## Ca2NiPd3Sb4 (P-4m2)
DFT (r2SCAN) results
mean Bader charge (Ca): 1.46 e
mean Bader charge (Ni): -0.23 e
mean Bader charge (Pd): -0.75 e
mean Bader charge (Sb): -0.11 e

## Y8CuAl2 (C2/m, #12)
DFT (r2SCAN) results
mean Bader charge (Y): 0.95 e
mean Bader charge (Cu): -2.58 e
mean Bader charge (Al): -2.53 e